Calculated properties

1. Ge in Si(001) under −1% strain exposed to Br at Δμ_Br = −0.45 eV: DFT-r2SCAN excess surface free energy per unit area 0.796 J m⁻², mean surface stress τ 0.0278 N/m, absolute chemical potential offset from the nearest phase boundary 0.59 eV, E_seg -0.0295 eV